First-principles data

Formula  Symmetry  Case  Functional  Result
Y1 Zn1 Zr2  P4mm  neutral zinc-site vacancy, 32-atom supercell, referenced to the pure elements  r2SCAN  energy of formation 1.44 eV
Cd3Zn3SSe5  P1  neutral Se vacancy (site 2 of 5), 24-atom cell, from the pure elements  PET-MAD-S 1.6 (machine-learned potential)  energy of formation 3.24 eV
S1 Sb2 Te2  Cm  -  rev-vdW-DF2  calculated highest occupied to lowest unoccupied eigenvalue gap 0.070 eV
Al2 Cu4 Ni1 (11-20)  R3m  slab thickness = 6.6 Å  r2SCAN  workfunction 4.41 eV